Computed values

Crystal, Space group, Case, Method, Remark, Result
hexagonal Ga1 La1 Pd1, P-62m, "(10-10) surface, 12.4 Å thick layer", r2SCAN, -, electronic density of states near the Fermi level (within about 0.2 eV) 0.671 states/eV per atom
orthorhombic Cu1 Ir2 Si3 Sr2, Amm2, "neutral Si on the Cu site (Si_Cu), 32-atom host supercell, chemical potentials taken from the elemental phases", MACE-MPA-0 (machine-learned potential), -, E_form -0.36 eV
rhombohedral Al2 As8 Ga5 In1, R3m, "Pb at the Al position (Pb_Al) (site 1 of 2), 1 of 6 replaced", LDA, doubtful: it includes the strain energy of another functional's geometry, ΔE_sub 1.90 eV
tetragonal Co1 Fe3 Mn1 Ni1, P4mm, -, MEAM (force field), without LO-TO splitting, highest optical phonon frequency at Γ 267 1/cm
hexagonal Ca2 Cu1 P2 Pd1, P-6m2, -, MS-PBEl, doubtful, electronic density of states near the Fermi level (within about 0.4 eV) 0.233 states/eV per atom
chalcopyrite GaAlAs2, I-42d, "(110) surface, 18.0 Å thick layer", mBEEF, -, IP 5.58 eV
Fe2Zr3Si4, C2/m, -, SevenNet-0 (machine-learned potential), -, polycrystalline shear modulus in the Voigt-Reuss-Hill approximation 55.61 GPa; VRH-averaged elastic modulus E 149.1 GPa; ν_H 0.341; polycrystalline longitudinal sound velocity 6.232 km/s; transverse wave speed c_T in a polycrystalline solid 3.064 km/s; elastic-constant Debye temperature T_D 410.8 K
cementite-type Cr3C, -, "(010) surface, 16.5 Å thick layer", r2SCAN, -, electronic density of states near the Fermi level (within about 0.2 eV) 0.853 states/eV per atom
tetragonal Ag1 Li3 Sc4 Se8, I-4, -, r2SCAN, -, heat of formation -1.65 eV atom⁻¹
Sc5AsTe5, C2/m, -, PET-OMat-S (machine-learned potential), without LO-TO splitting, highest optical phonon frequency at Γ 234 1/cm
hexagonal In3 Ru1 Y2, P63/mmc, -, PBEsol, -, K_0 94 GPa
rhombohedral Ag2 Al1 Cu1 Sc4, R-3m, -, PBEsol, -, electronic density of states near the Fermi level (within about 0.2 eV) 0.857 states/eV per atom; polycrystalline shear modulus in the Voigt-Reuss-Hill approximation 35.75 GPa; VRH-averaged elastic modulus E 94.81 GPa; stiffness matrix element C11 148.8 GPa; stiffness matrix element C12 72.94 GPa; stiffness matrix element C13 51.09 GPa